Computed values

According to r²SCAN, the (101) surface plane of SrCo2Sb2 [I4/mmm] (12.0 Å thick film) has a work function of 4.70 eV.
At the PBEsol level, the (10-10) surface plane of Rh7Co2 [P-31m] (7.9 Å thick film) (remark: not the ground state) shows a work function of 4.55 eV.
At the HSE06 level, the (100) surface of Pd7GaAs2 [I4/mmm] (7.9 Å film) shows a work function of 4.60 eV.
At the HSE06 level, the (11-20) surface plane of ordered Zr0.75Ti0.25As [P3m1] (7.5 Å thick film) shows a work function of 4.09 eV.
According to PBEsol, a (001)-oriented film of MoCoNi2 (~8 Å slab cut parallel to {0001} of the hexagonal parent structure, with Ag occupying the outermost Co sites) has a work function of 4.87 eV.
At the PBEsol level, the (10-10) surface plane of HfPdIn [P-62m] (19.7 Å thick film) shows a work function of 4.34 eV.
At the r²SCAN level, the (110) surface plane of Cu4Si [I4/m] (11.9 Å thick film) shows a work function of 4.08 eV.
According to PBEsol, the (110) surface plane of CoPt5 [P4/mmm] (7.7 Å thick film) has a work function of 5.58 eV.
At the r²SCAN level, the (100) surface plane of Ag8In [I4/mmm] (8.7 Å thick film) shows a work function of 4.20 eV.
According to r²SCAN, the (001) surface plane of Ta2Cr [I4/mmm] (19.3 Å thick film) has a work function of 4.19 eV.
At the LDA level, the (10-10) surface plane of Sc3Rh2In3 [P-62m] (6.4 Å thick film) shows a work function of 3.36 eV.
At the PBEsol level, the (11-20) surface plane of V3CrAl2C2 [P3m1] (7.2 Å thick film) shows a work function of 3.95 eV.
According to HSE06, the (110) surface plane of Ti2Ru3Ni2Al3 [P4mm] (4.3 Å thick film) has a work function of 4.60 eV.
According to r²SCAN, the (110) surface plane of CaLa4Zn5 [P4/mmm] (10.4 Å thick film) has a work function of 2.93 eV.
At the PBEsol level, the (010) surface plane of ordered Mg0.25Cd0.5Zn0.25O [C2/m] (4.7 Å thick film) shows a work function of 4.65 eV.
At the r²SCAN level, the (101) surface plane of HfCuGe2 [P4/nmm] (3.5 Å thick film) shows a work function of 4.39 eV.